Computed values

| Formula | System | Method | Remark | Distance between the attacked and leaving Se atoms [angstrom] | Se–Cl distance (attacked atom to the molecule's Cl) [angstrom] | Distance between the Cl of the molecule and the transferred H [angstrom] | Distance between the leaving-group selenium and the transferring hydrogen [angstrom] |
|---|---|---|---|---|---|---|---|
| GeSe2 glass | reaction Se-Se + HCl → Se-Cl + H-Se of one molecule with one Se-Se bond, at one 2.44 Å bond picked as typical, with the attacked Se bonded to 1 Ge and 1 Se, and the leaving Se to 1 Ge and 1 Se at an angle of 93° to the bond, with the molecule beside it, before it reacts | r2SCAN+rVV10 | a learned potential made the glass | 2.44 | 4.98 | 1.31 | 2.40 |